Calculated properties

formula & symmetry & system & theory & remark & result \\
\hline
diffusion of the Rh vacancy along the coincidence interface of RhAl(110) with O-terminated α-quartz SiO2(0001) & - & matched at 10:6 surface cells, rotated by 0°, SiO2 strained by 0.9% and -1.1% & r²SCAN & this method missed its lab check; an idealized interface; metastable, as the host can rebuild around the defect & migration barrier (along [001]) 2.75 eV; migration barrier (along [1-10]) 2.83 eV; migration barrier in the easiest direction minus the bulk's -0.89 eV; migration barrier in the easiest direction minus the bulk's, plus the segregation energy -2.59 eV \\
gas-phase reaction ZnBr → Zn + Br & - & - & CCSD(T)//PBE0-D3(BJ) & - & bond dissociation enthalpy at 298 K 155.3 kJ/mol \\
vacant Si site near the interface between a pseudomorphic Si0.75Ge0.25 layer and its Si(001) substrate & - & depth in Si0.75Ge0.25 = 7.6 Å relative to interface 1, first-shell neighbours 1×Ge, 3×Si & HSE06 & one site in one model; one charge is only metastable; this method missed its lab check & vertical level above valence band of Si0.75Ge0.25 (charge +1 to 0) 0.06 eV; relaxation energy after the vertical transition (charge +1 to 0) 0.20 eV; mass-weighted displacement ΔQ between the charge states (+1/0) 4.8 amu^½ Å \\
amorphous Ga2O3 & - & O vacancy holding one H (charge 0; as H on metal; the missing O was bonded to 3 Ga; nearest metals Ga at 1.8 Å, Ga at 1.9 Å, Ga at 2.1 Å, Ga at 3.1 Å and Ga at 3.3 Å) & HSE06 on r2SCAN geometries & not checked against measurements; a learned potential made the glass; this form is never the stable one in HSE06 & standard deviation of the whole ESR pattern from In, Ga and H hyperfine splittings 106.7 mT; standard deviation of the whole ESR pattern from In, Ga and H hyperfine splittings (without the nucleus that adds most) 47.7 mT; participation ratio of the spin (as a share of a cell of about 180 atoms) 0.039 \\
gaseous GaMe2(SH) & - & - & PBE0-D3(BJ) & - & dipole moment 2.02 D; HOMO energy -7.31 eV; calculated HOMO-LUMO gap 6.69 eV; zero-point energy 212.5 kJ/mol; standard entropy at 298 K 374 J/(mol K); harmonic wavenumber of the strongest infrared band 784 cm-1 \\
exchange reaction RhH(CO)4(g) + Al(CH3)3(g) → Rh(CH3)(CO)4(g) + AlH(CH3)2(g) & - & - & ωB97X-D3(BJ) & - & reaction entropy at 298 K and 1 bar -2.7 J/(mol K); zero-point contribution to the reaction enthalpy 1.2 kJ/mol \\
ScF3 bulk phase & Pm-3m & etch reaction ScF3(s) + 2 HCl(g) → ScFCl2(g) + 2 HF(g) & rev-vdW-DF2//r2SCAN+rVV10 & only r2SCAN+rVV10 has a lab check's verdict & overall reaction energy per atom removed 3.60 eV \\
alpha-GaN & - & Li(Ga) center, charge -1, spin 1/2, about C3v symmetry, nucleus: Ga with 4 N at 1.95 to 1.96 Å, 2.97 Å from the atom with the most spin & DD-PBE0 on HSE06 geometries & the isotropic part lacks core polarization & isotropic ⁶⁹Ga hyperfine coupling a -4.36 MHz; axial ⁶⁹Ga hyperfine coupling b (A∥ = a + 2b) 0.32 MHz \\
CF2 on the bare AlN(10-10) surface & - & molecularly adsorbed at 1.08 per nm² & RPBE-D3//r2SCAN+rVV10 & not checked against measurements; at best metastable, as a reacted form is lower in r2SCAN+rVV10 & adsorption energy (negative if bound) -2.36 eV \\
reaction GeH3(SiH3)(g) + e⁻ → GeH2(SiH3)(g) + H⁻(g) & - & - & PBE0-D3(BJ)//ωB97X-D3(BJ) & not checked against measurements & thermochemical threshold energy at 0 K 2.76 eV \\
non-crystalline SiO2 carrying 4.1 OH per nm² of surface & - & surface O atom (bonded to H and Si, and to In of the adsorbate; donating an H bond to O; 0.3 Å below the adsorbate-free surface's top heavy atom) beside intact adsorbed InCl3, adsorption density 0.69 nm⁻² & r2SCAN ΔSCF on r2SCAN+rVV10 geometries & its lab check passed, but had no case like this; one small patch, and a learned potential made the glass; the surface is metastable, as it has a lower form & core-level O 1s binding energy (from the vacuum level of the adsorbate-free surface, calibrated to one measured line) 539.05 eV; core-level O 1s binding-energy shift (relative to the substrate's own line) 0.85 eV; initial-state part of the O 1s shift (relative to the substrate's own line) 0.85 eV; final-state (screening) part of the O 1s shift (relative to the substrate's own line) 0.00 eV \\
gas-phase reaction InHBr2 → InHBr + Br & - & - & r2SCAN-D4//PBE0-D3(BJ) & not checked against measurements & bond dissociation enthalpy at 298 K 327.5 kJ/mol \\
pristine NiAl(110) & - & C atom (in C6H18N3Si; bonded to 3 H and N; one of 6 alike) of reacted SiH(NMe2)3 (split into C6H18N3Si (on Al and Ni) and H (on Ni)), adsorption density 1.08 nm⁻² & r2SCAN on r2SCAN+rVV10 geometries & other products may be lower & Bader charge of C (ground state) 0.26 e; range of the initial-state C 1s shifts over the like atoms (highest less lowest) 0.49 eV \\
Cu & Fm-3m & pair of substitutional W and F atoms on the Cu sublattice, 108-site supercell, 4.11 Å apart, on lattice sites 3.57 Å apart, sharing no host neighbours & r²SCAN & - & shortest F-Cu distance 2.19 Å; displacement of F off the lattice site 0.54 Å \\
gas-phase reaction BiH2(NEt2) → BiH2(NHEt) + C2H4 & - & - & PBE0-D3(BJ) & not checked against measurements & reaction enthalpy at 298 K 85.0 kJ/mol; reaction entropy at 298 K and 1 bar 166 J/(mol K) \\
4H-SiC & - & V(Si)–B(Si) center, at two h-type Si lattice sites, spin moment 2 μB in the -1 charge state and 3 μB in the -2 charge state, the -1 state being metastable rather than the lowest-energy form & r²SCAN & may be a broken-symmetry spin state; the spin is unsure; the pair isn't bound at some charges & mass-weighted displacement ΔQ between the charge states (-1/-2) 0.57 amu^½ Å; largest displacement of an atom between the charge states (-1/-2) 0.06 Å \\
[TiO(SO4)(H2O)4] in water & - & distorted octahedral, singlet, ligand bound by 1 sulfuryl O; ligand, in any protonation state: sulfate & ωB97M-V/SMD//B3LYP-D4 with no outer waters & - & intrinsic atomic orbital charge on Ti 1.42 e; intrinsic atomic orbital charge on the SO4 ligand -1.43 e; intrinsic atomic orbital charge on the oxo ligand -0.61 e; mean intrinsic atomic orbital charge per water ligand 0.16 e; intrinsic atomic orbital charge on the most positive H 0.453 e \\
Ta-doped polar orthorhombic (Pca2_1) ZrO2 with Ta on 12.5% of the cation sites and compensating vacancies on 3.12% of the cation sites & - & no applied stress, one SQS realization with cell contents Zr27Ta4O64 & PBEsol & not checked against measurements & lattice constant a 5.242 Å; lattice constant b 5.024 Å; lattice constant c 5.055 Å \\
CF3CH2⁻ formation through loss of neutral CF3 in DEA to gaseous CF3CH2CF3 & - & parent molecule: 1,1,1,3,3,3-hexafluoropropane & ωB97M-V//ωB97X-D3(BJ) & not checked against measurements & thermochemical threshold energy at 0 K 2.76 eV \\
beta-Si3N4 & P63/m & interstitial Fe, charge +1, 3 unpaired electrons, no free-carrier scattering, 1e20 defects/cm³ & r2SCAN + T-matrix and Boltzmann transport & this method missed its lab check on dopants that give free carriers; the defect's scattering is probably a little low; leaves out scattering by the defect's spin or reorientation; this method makes the pure crystal's conductivity far too high & mean phonon-defect scattering rate from the force-constant change alone (2 THz) 0.18 ns⁻¹; mean phonon-defect scattering rate from the force-constant change alone (3 THz) 2.5 ns⁻¹; mean phonon-defect scattering rate from the force-constant change alone (4 THz) 2.1 ns⁻¹; mean phonon-defect scattering rate from the force-constant change alone (6 THz) 6.9 ns⁻¹; mean phonon-defect scattering rate from the force-constant change alone (8 THz) 16 ns⁻¹; mean phonon-defect scattering rate from the force-constant change alone (12 THz) 30 ns⁻¹ \\
GaPdY & Pnma & DFT-r2SCAN optimised structure, b0 < a0 < c0 & PBEsol + Boltzmann transport with a constant mean free path & not checked against measurements & transverse orbital magnetoresistance Δρ/ρ (averaged over three axes, with field times mean free path at 100 T nm) 2.4 %; transverse orbital magnetoresistance Δρ/ρ (averaged over three axes, with field times mean free path at 1000 T nm) 53 %; longitudinal orbital magnetoresistance Δρ/ρ (averaged over three axes, with field times mean free path at 100 T nm) 1.3 %; longitudinal orbital magnetoresistance Δρ/ρ (averaged over three axes, with field times mean free path at 1000 T nm) 22 % \\
non-crystalline Al2O3 with 7.2 surface OH groups per square nanometer & - & MoO2Cl2 adsorbed on a full inhibitor layer of pivalic acid (bound by tBuCOOH + OH* → C5H9O2* + H2O; 3.6 per nm²), less one molecule per cell,, 1.11 nm² supercell & transition-state theory on r2SCAN+rVV10 & not checked against measurements; one patch of a glass that a learned potential made; the slab has a lower form; with estimated vibrations & Arrhenius activation energy of molecular desorption (400 °C) 1.04 eV; log10 of the prefactor of molecular desorption in s⁻¹ (400 °C) 17.3; log10 of the rate constant of molecular desorption in s⁻¹ (250 °C) 7.2; log10 of the rate constant of molecular desorption in s⁻¹ (400 °C) 9.5; log10 of the rate constant of molecular desorption in s⁻¹ (550 °C) 10.9 \\
Ni2Al3 & P-3m1 & Al on Ni's site & PBEsol + dilute-defect thermodynamics & not checked against measurements & effective (Arrhenius) formation energy at 300 °C (stoichiometric crystal) 0.52 eV; effective (Arrhenius) formation energy at 300 °C (0.2 at.% excess Al) -0.01 eV; effective (Arrhenius) formation energy at 300 °C (0.2 at.% excess Ni) 1.40 eV \\
breakdown of Co(CO)3 already adsorbed on Al/Co-terminated CoAl(110) into Co(CO)2* and CO* & - & - & rev-vdW-DF2 & an earlier saddle may be higher & Co-O distance in the transition state (breaking bond) 2.69 Å; magnitude of the transition state's imaginary frequency (rigid slab) 123 cm-1; net Bader charge on the adsorbate in the transition state -1.09 e; zero-point correction to the forward barrier -0.05 eV \\